Calculated properties

compound	system	method	remark	mean radius R$_1$ of the first coordination shell of Ga [Å]	min. NN distance of Ga [Å]	max. Ga NN distance [Å]	magnitude of the Ga off-centring from the lattice site [Å]	mean NN distance d$_{NN}$ of the replaced atom (undoped host) [Å]	mean linear strain ε$_{lin}$ if the fixed-cell constraint were released [%]
Si3Ge (P-4m2) with Ga on 0.521% of the Si sites (1.9×10²⁰ cm⁻³)	ordered alloy, periodic array of neutral dopants, site beside 2 Si and 2 Ge, at the undoped r2SCAN lattice, site symmetry mm2	DFT-r2SCAN	not checked against measurements; another form is close in energy, and other methods may prefer it	2.401	2.386	2.417	0.02	2.379	0.017